First-principles data

- intermetallic Mg2RuCd (Imm2, #44), at the lattice parameters of Mg2RuIn: r2SCAN phonon-limited resistivity at 300 K 22.7 μΩ cm
- rhombohedral KNbO3 (R3m): HSE06 computed band gap 3.89 eV
- RbIn4I5 (I4/m), +0.75% biaxial strain in the (001) plane: PBE0+SOC lowest optical phonon at the zone centre (negative if imaginary) 18.03 cm⁻¹
- tantalum niobium titanium carbide TaNb2TiC4 (P3m1, #156): PBEsol lowest optical phonon at the zone centre (negative if imaginary) 96.42 cm⁻¹
- magnesium thallium bismuth chloride MgTlBiCl6 (P312, #149): RS-DDH computed band gap 5.70 eV
- TiZrHfTeS5 (P1, #1): r2SCAN+D3(BJ) lowest optical phonon at the zone centre (negative if imaginary) 62.29 cm⁻¹
- Al2Si2S3O3 (P1, #1): HLE16 mean electronic relative permittivity 4.540, long-wavelength refractive index (mean over directions) 2.131
- KIrS2 (P-3m1): DD-r2SCANH computed smallest direct gap 2.550 eV
- scandium aluminum nitride Sc3AlN4 (R-3m, #166), ε_biax = +1% in the (0001) plane: PBEsol (remark: doubtful: the gap is so narrow that the bands may be crossed or inverted) computed band gap 0.14 eV
- intermetallic Au3Cu (I4/mmm, #139): r2SCAN lowest optical phonon at the zone centre (negative if imaginary) 72.42 cm⁻¹
- magnesium beryllium tin arsenide MgBeSn2As4 (I-4, #82): HSE06 computed band gap 1.25 eV
- Be2TeS (P2/m, #10): PBEsol+D3(BJ) bulk modulus 42 GPa
- intermetallic PtAl (P4/nmm, #129): OFR2 volume 14.7 Å³/atom
- MgHfNiPd (Cmm2): SOGGA density of states within about 0.4 eV of the Fermi level 0.592 states/eV per atom, energy of mixing from MgHfPd2 and MgHfNi2 in the P4/mmm structure 11.55 meV/atom
- Na2SnGeTe4 (Fmm2): PBEsol lattice constant a 8.356 Å, lattice constant b 10.43 Å, lattice constant c 13.31 Å, density 4.281 g/cm³, mean distance to the nearest neighbour 2.757 Å
- L12 Fe3Ga (Pm-3m), +1.5% shear strain between [001] and [110]: PBEsol computed band gap 0.00 eV